With r2SCAN, we obtain for the Σ53 (6-41)[11-2] symmetric tilt grain boundary in fcc Rh a shortest Rh-Rh distance of 2.45 Å.